{"formula": "sapphire (Al2O3)", "xc": "r²SCAN", "lattice thermal conductivity along a at 300 K by the Boltzmann equation in r2SCAN [W/(m K)]": 34.67, "lattice thermal conductivity along b at 300 K by the Boltzmann equation in r2SCAN [W/(m K)]": 34.67, "lattice thermal conductivity along c at 300 K by the Boltzmann equation in r2SCAN [W/(m K)]": 38.19, "free path beyond which half of the heat is carried at 300 K by the Boltzmann equation in r2SCAN [nm]": 49.4, "mean lattice thermal conductivity with one isotope of each element at 300 K by the Boltzmann equation in r2SCAN [W/(m K)]": 35.90, "share of the heat-carrying phonons' scattering that is by four-phonon collisions at 300 K by the Boltzmann equation in r2SCAN [%]": 3.0, "experiment": "thermal conductivity 0.3 W/(cm K) (corundum, in the basal plane, 298 K), thermal conductivity 35 W/(m K) (α (sapphire), single crystal, along c)"}
{"formula": "Pt3CaO6", "sg": "Immm", "xc": "r²SCAN", "lattice thermal conductivity along a at 300 K by the Boltzmann equation in r2SCAN [W/(m K)]": 11.39, "lattice thermal conductivity along b at 300 K by the Boltzmann equation in r2SCAN [W/(m K)]": 9.94, "lattice thermal conductivity along c at 300 K by the Boltzmann equation in r2SCAN [W/(m K)]": 12.74, "free path beyond which half of the heat is carried at 300 K by the Boltzmann equation in r2SCAN [nm]": 66.9, "mean lattice thermal conductivity with one isotope of each element at 300 K by the Boltzmann equation in r2SCAN [W/(m K)]": 11.43, "share of the heat-carrying phonons' scattering that is by four-phonon collisions at 300 K by the Boltzmann equation in r2SCAN [%]": 7.9}